Simulation summary

4H-SiC, (Cl_C–Al_Si) defect complex, 4H polytype, charge -1, spin 1/2, on the hexagonal site of C and the quasi-cubic site of Si, about C1 symmetry, nucleus: C with 4 Si at 1.88 to 1.89 Å, 4.39 Å from the atom with the most spin, mean of 2 alike
functional: r²SCAN on HSE06 geometries
net spin on the atom (in its Voronoi cell): 0.015 electrons

baddeleyite-type HfO2, (Li_i–Sn_Hf) defect complex, charge 0, spin 1/2, about C1 symmetry, nucleus: Hf with 7 O at 2.03 to 2.27 Å, 3.94 Å from the atom with the most spin
functional: r²SCAN on HSE06 geometries
remark: this charge is never the stable one
net spin on the atom (in its Voronoi cell): 0.013 electrons